Simulation summary

- surface reaction Si$_{2}$H$_{6}$* → SiH$_{3}$SiH$_{2}$* + H* on the (110) face of CsCl-type RuSi with mixed Ru–Si termination and 6.2 preadsorbed CO per nm², surface cell area 0.97 nm²: harmonic transition-state theory on optB88-vdW//rev-vdW-DF2 (remark: the same calculation in rev-vdW-DF2 missed its lab check on clean surfaces' barriers; the saddle has no imaginary mode on a rigid slab) 300 °C reverse rate constant per site at unit coverages, log10(k/s⁻¹) 3.8
- 4H-carborundum, $\mathrm{As_{Si}}$-$\mathrm{N_{C}}$ pair, most stable geometry for each charge state: r2SCAN (remark: not checked against measurements) algebraically smallest eigenvalue of P$_{ij}$, the elastic dipole tensor, in the 0 charge state (positive if the crystal expands) 0.3 eV, middle principal value of the elastic dipole tensor P$_{ij}$ at q = 0 (positive = expands the crystal) 1.6 eV, highest principal component of the elastic dipole tensor, P$_{max}$ (charge state 0, positive for expansion of the host) 21.7 eV
- zincblende gallium monoarsenide, $\mathrm{Cr_{Ga}}$, charge 0, spin 3/2, about C3v symmetry, nucleus: Ga with 4 As at 2.44 to 2.46 Å, 3.97 Å from the atom with the most spin, mean of 3 alike: DD-PBE0 on HSE06 geometries (remark: the isotropic part lacks core polarization) Fermi contact term for ⁶⁹Ga 19.2 MHz, dipolar hyperfine coupling T(⁶⁹Ga) (A∥ = A$_{iso}$ + 2T) -0.23 MHz
- gaseous Ru(acac)2(cod), name: bis(acetylacetonato)(1,5-cyclooctadiene)ruthenium: ωB97M-V//ωB97X-D3(BJ) Ru 4d character of the vertically ionized orbital 78 %, C 2p character of the vertically ionized orbital 10 %, O 2p character of the vertically ionized orbital 9 %, rms radius of the hole orbital for vertical ionization 1.6 Å
- Mg3CdTe4 (P-43m), Sc on Mg's site, an ordered alloy: HSE06 (remark: this method missed its lab check on levels) 300 K emission peak width (FWHM) for capture of a VBM hole by the 0 charge state 0.28 eV
- Rh (metallic rhodium) (Fm$\bar{3}$m), random substitution of rhodium by hafnium, 12.0 defects per 100 lattice sites: r2SCAN on PBEsol geometries Fermi-level DOS per atom 1.0 states/(eV atom)
- Ga-N bond breaking by NH$_{3}$(aq) in GaN modeled as a Ga(OH)$_{2}$(H$_{2}$O)-NHGa(OH)$_{2}$(H$_{2}$O) cluster, with 3 extra explicit water molecules and 1 M etchant, route where the new group first attaches to the metal: B3LYP-D4/C-PCM (remark: this method missed its lab check; the metal has fewer neighbors than in many solids, so may react far more easily than its film; the metal may hold too few waters; ωB97M-V's barriers on metals are below measured ones; forms with a further bridge, which can be much lower, were left out) G(top) − G(bottom) at 25 °C for the two points that set the ωB97M-V barrier 57.3 kJ/mol
- *Ir(CH$_{2}$CHCH$_{2}$)$_{3}$ → *Ir(CH$_{2}$CHCH$_{2}$)$_{2}$(CH$_{2}$CHCH) + *H on CO*-precovered Ir(111), 5.6 CO* nm⁻², surface cell area 1.61 nm²: harmonic transition-state theory on RPBE//rev-vdW-DF2 (remark: the barrier may be too high, as the path starts above the reactants' lowest state; may be too fast, as any rise to the separated fragments isn't counted; the reactant is unbound in this method, so this means little) base-10 logarithm of the forward reaction rate constant in s⁻¹ at 200 °C 2.7, base-10 logarithm of the forward reaction rate constant in s⁻¹ at 300 °C 4.5, base-10 logarithm of the forward reaction rate constant in s⁻¹ at 400 °C 5.7
- amorphous Al2O3 on monolayer WSe2, O atom (bonded to 2 Al at 1.71 to 1.75 Å with an angle of 132°; 0.0 Å from the defect's centre; 1.3 Å into the amorphous Al2O3 from the interface) at an O dangling bond (backed by two Al) (charge -1; 1.3 Å into the amorphous Al2O3 from the interface) in a stack: r2SCAN ΔSCF on HSE06+D3(BJ) geometries (remark: atoms' shifts narrowly missed their lab check; one small model of the interface) O 1s core-level shift relative to the same atom in the defect-free structure -3.68 eV
- Si (elemental silicon) (Fd$\bar{3}$m), undissociated screw dislocation with interstitial Ti at its core,, Burgers vector 1/2⟨110⟩, line along ⟨110⟩, core structure: glide set, reconstructed with a double period, one defect per 15.4 Å of line: HSE06 on r2SCAN geometries (remark: not checked against measurements) lowest-formation-energy charge state in the dislocation core, E$_{F}$ at midgap 1 e, equilibrium charge state q in the bulk for E$_{F}$ = E$_{VBM}$ + E$_{g}$/2 1 e, +1/0 charge-state transition energy at the dislocation core, referenced to the bulk valence band edge 0.60 eV, charge transition level ε(+2/+1) in the bulk, relative to the VBM 0.14 eV, charge transition level ε(+1/0) in the bulk, relative to the VBM 1.07 eV
- gas-phase abstraction Ir(MeCp)(chd) + O → Ir(cyclo[CH2CHCHCHCHCH])(MeCp) + OH, chd: 1,3-cyclohexadiene: PW6B95-D3(BJ)//ωB97X-D3(BJ) (remark: the same calculation in ωB97M-V missed its lab check on transition metals' reaction enthalpies) ΔH$_{r}$(T = 298 K) -60.1 kJ/mol
- a-InGaZnO (In:Ga:Zn = 3:2:1), Ga atom (bonded to 4 O; 3.23 Å from the defect) at interstitial H (charge -1; as H on metal; nearest metals Ga at 1.6 Å, Zn at 1.8 Å, Ga at 2.9 Å, Ga at 3.2 Å and In at 3.4 Å): LAK on r2SCAN geometries (remark: such values missed their lab check; a learned potential made the glass; usually not the lowest form at this charge) nuclear quadrupole coupling constant C_Q of ⁷¹Ga -21.3 MHz
- Si2N2O (Cmc21), N on O's site, charge +1, Cs symmetry, atom: the defect's N, with 2 Si as neighbours: RPBE at r2SCAN's lattice highest local vibrational mode (LVM) frequency with only this atom allowed to move 953 cm^-1
- homogeneous gas reaction in which RhCl3 oxidatively adds PH3 to afford RhH(PH2)Cl3: ωB97X-D3(BJ) (remark: a ground state's spin is unsure) atomic charge of Rh in the first reactant from Hirshfeld population analysis 0.47 e
- wurtzite GaN (P63mc), interstitial Fe, charge +1, 3 unpaired electrons: PBEsol smallest eigenvalue of the on-site force-constant matrix of Fe 9.0 eV/Å², on-site force constant of Fe along the intermediate principal axis 11.9 eV/Å², largest eigenvalue of the on-site force-constant matrix of Fe 11.9 eV/Å²
- amorphous SiO2 on amorphous InGaZnO4, Si atom (bonded to 4 O at 1.58 to 1.68 Å; 3.3 Å from the defect's centre; 0.3 Å into the amorphous SiO2 from the interface) at an O vacancy (charge +2; 3.2 Å into the amorphous SiO2 from the interface) in a stack: HSE06 ΔSCF (remark: atoms' shifts narrowly missed their lab check; one small model of the interface; includes a wider rearrangement of the stack; atoms move off their sites; the frozen core made Si's shifts 12% too large in test molecules) E$_{B}$ − ⟨E$_{B}$⟩ for Si 2p (average taken inside the amorphous SiO$_{2}$ without the defect) 0.05 eV
- Y adatom on free-standing 1H-MoSe$_{2}$ monolayer with a MoSe_3 vacancy cut from the upper face, one Mo removed with three of its Se neighbours, adsorption geometry, approach from the underside: r2SCAN+rVV10 (remark: this method missed its lab check) z coordinate relative to the sheet's mid-plane -1.62 Å
- monoclinic hafnium dioxide, $\mathrm{Nb_{Hf}}$-$\mathrm{Sr_{Hf}}$ pair, most stable geometry for each charge state: DD-r2SCAN (remark: the pair may not be bound; the supercell may bias an open shell's anisotropy; not checked against measurements) change in formation energy per unit tensile biaxial strain in the (001) plane for charge state -3 with the Fermi level at the valence band maximum -387 meV/%, dE_f/dε (uniaxial stress ∥ [100], tensile ε > 0, q = -3, E$_{F}$ = E$_{VBM}$) -232 meV/%
- RuH$_{2}$(PF$_{3}$)$_{3}$* → RuH(PF$_{3}$)$_{3}$* + H* on Al/Ru-terminated RuAl(110): harmonic transition-state theory on optB88-vdW//rev-vdW-DF2 (remark: the same calculation in rev-vdW-DF2 missed its lab check on barriers) base-10 logarithm of the forward reaction rate constant in s⁻¹ at 200 °C 13.0, base-10 logarithm of the forward reaction rate constant in s⁻¹ at 300 °C 13.1, base-10 logarithm of the forward reaction rate constant in s⁻¹ at 400 °C 13.1, 300 °C reverse rate constant per site at unit coverages, log10(k/s⁻¹) 10.6
- gaseous PH(hmds), name: (bis(trimethylsilyl)amido)hydridophosphorus: ωB97M-V//ωB97X-D3(BJ) (remark: not checked against measurements) adiabatic ionization energy 6.36 eV
- gas-phase dissociative ionization e⁻ + VH(OEt)3 → V(OEt)3 + H⁺ + 2 e⁻: PBE0-D3(BJ)//ωB97X-D3(BJ) (remark: not checked against measurements) thermochemical onset at 0 K 15.71 eV
- the aqueous equilibrium [Te(HPO4)(OH)5]⁻ ⇌ [Te(PO4)(OH)5]²⁻ + H⁺, ligand, in any protonation state: phosphate: ωB97M-V/SMD//B3LYP-D4 with 12 explicit outer waters (remark: this method missed its lab check; the method's mean absolute error on like measurements is 1.6 log units) pK_a at 25 °C 3.2, Δ$_{r}$G⦵(25 °C) 18.1 kJ/mol
- amorphous oxide of Ga and Zn in the atomic ratio 1:5, O atom (bonded to 4 Zn; 3.12 Å from the defect) at an O vacancy holding two H (charge 0; as two H on metals; the missing O was bonded to 4 Zn; nearest metals Zn at 2.0 Å, Zn at 2.1 Å, Zn at 2.4 Å, Zn at 2.8 Å and Zn at 2.9 Å): LAK on r2SCAN geometries (remark: such values missed their lab check; a learned potential made the glass; includes a lasting rearrangement of the glass) ¹⁷O QCC (C_Q) -2.40 MHz
- SiMe3Cl adsorbed on α-cristobalite SiO2(101) with 4.9 Cl per nm², non-dissociative adsorption, θ = 0.61 nm⁻²: r2SCAN+rVV10 d$_{min}$(Cl_ads···Cl_surf), nonbonded 3.50 Å